DFT results

formula  case  method  remark  result
reactant complex of the gas-phase ligand exchange Nb((CH3)3CN)(N(CH3)2)3 + BH3 → NbH((CH3)3CN)(N(CH3)2)2 + BH2N(CH3)2  singlet state  ωB97X-D3(BJ)  -  distance between the Nb and N atoms whose bond is broken in the reaction 1.97 angstrom; Mayer bond order for the niobium–nitrogen bond that undergoes cleavage in the reaction 1.03; distance between the B and H atoms whose bond is broken in the reaction 1.26 angstrom; Mayer bond order for the boron–hydrogen bond that undergoes cleavage in the reaction 0.71; d(Nb–H) for the bond formed by the reaction 2.12 angstrom; Mayer bond order of the new Nb–H bond made by the reaction 0.28
the second transition state in the aqueous cleavage of the Nb-N bond of NbO(OH)2-NHNbO(OH)2 (a cluster model of the oxidised surface of a nitride of Nb) by F⁻  3 further explicit waters, etchant at 1 mol/L, a path on which the metal first binds the new group; at this point: Nb-N breaks  B3LYP-D4/C-PCM  the vibrations don't confirm a saddle  Nb–N(leaving group) distance 3.730 angstrom